First-principles data

C$_{13}$H$_{8}$CuN$_{4}$O$_{6}$ (space group P$\bar{1}$) was studied in r²SCAN+rVV10, where its mean Bader charge on copper atoms equals 1.20 e, its mean Bader charge on carbon atoms equals 0.69 e, its mean Bader charge on oxygen atoms equals -1.20 e, its mean Bader charge on nitrogen atoms equals -1.27 e and its mean Bader charge on hydrogen atoms equals 0.27 e.
Fe$_{4}$AlGe (space group Pmc2$_{1}$) was studied in DFT-r2SCAN, where its mean Bader charge on iron atoms equals -0.25 e, its mean Bader charge on aluminum atoms equals 1.49 e and its mean Bader charge on germanium atoms equals -0.49 e.
Within DFT-r2SCAN, Ir$_{2}$Cu$_{2}$Zn$_{5}$ (space group P$\bar{1}$) is found to have a mean Bader charge on iridium atoms of -0.97 e, a mean Bader charge on copper atoms of 0.02 e and a mean Bader charge on zinc atoms of 0.38 e.
Within DFT-r2SCAN, Fe$_{15}$Pd (space group Pm$\bar{3}$m) is found to have a mean Bader charge on iron atoms of 0.06 e and a mean Bader charge on palladium atoms of -0.86 e.
Y2IrGe2 (space group C2/m) was studied in DFT-r2SCAN, where its mean Bader charge on yttrium atoms equals 1.68 e, its mean Bader charge on iridium atoms equals -1.66 e and its mean Bader charge on germanium atoms equals -0.85 e.
RhSbO$_{4}$ (space group Pnc2) was studied in DFT-r2SCAN, where its mean Bader charge on rhodium atoms equals 1.47 e, its mean Bader charge on antimony atoms equals 3.05 e and its mean Bader charge on oxygen atoms equals -1.13 e.
Fe14ZnGa (space group Cmmm) was studied in DFT-r2SCAN, where its mean Bader charge on iron atoms equals 0.02 e, its mean Bader charge on zinc atoms equals -0.11 e and its mean Bader charge on gallium atoms equals -0.16 e.
Mn$_{4}$Pd$_{7}$Pt (space group P$\bar{1}$) was studied in DFT-r2SCAN, where its mean Bader charge on manganese atoms equals 0.87 e, its mean Bader charge on palladium atoms equals -0.40 e and its mean Bader charge on platinum atoms equals -0.69 e.
NaInAs2O7 (space group C2/c) was studied in DFT-r2SCAN, where its mean Bader charge on sodium atoms equals 0.90 e, its mean Bader charge on indium atoms equals 2.10 e, its mean Bader charge on arsenic atoms equals 2.84 e and its mean Bader charge on oxygen atoms equals -1.24 e.
Within DFT-r2SCAN, RbNaYF$_{5}$ (space group C2/c) is found to have a mean Bader charge on rubidium atoms of 0.92 e, a mean Bader charge on sodium atoms of 0.90 e, a mean Bader charge on yttrium atoms of 2.38 e and a mean Bader charge on fluorine atoms of -0.84 e.
Within DFT-r2SCAN, V$_{2}$Rh$_{9}$Cu (space group P4/mmm) is found to have a mean Bader charge on vanadium atoms of 1.31 e, a mean Bader charge on rhodium atoms of -0.32 e and a mean Bader charge on copper atoms of 0.22 e.
Y3Ge (space group P42/n) was studied in DFT-r2SCAN, where its mean Bader charge on yttrium atoms equals 0.84 e and its mean Bader charge on germanium atoms equals -2.51 e.
Zr$_{6}$Fe$_{2}$Ga (space group Immm) was studied in DFT-r2SCAN, where its mean Bader charge on zirconium atoms equals 0.88 e, its mean Bader charge on iron atoms equals -1.85 e and its mean Bader charge on gallium atoms equals -1.57 e.
Within DFT-r2SCAN, Sr2Pt3Ga4Al (space group P-4m2) is found to have a mean Bader charge on strontium atoms of 1.41 e, a mean Bader charge on platinum atoms of -1.43 e, a mean Bader charge on gallium atoms of 0.08 e and a mean Bader charge on aluminum atoms of 1.15 e.
Within r²SCAN+rVV10, CaN2I2 (space group C2/m) is found to have a mean Bader charge on calcium atoms of 1.52 e, a mean Bader charge on nitrogen atoms of -0.01 e and a mean Bader charge on iodine atoms of -0.75 e.
Within DFT-r2SCAN, Ca$_{2}$NiRhSb$_{2}$ (space group Ibam) is found to have a mean Bader charge on calcium atoms of 1.36 e, a mean Bader charge on nickel atoms of -0.25 e, a mean Bader charge on rhodium atoms of -0.75 e and a mean Bader charge on antimony atoms of -0.86 e.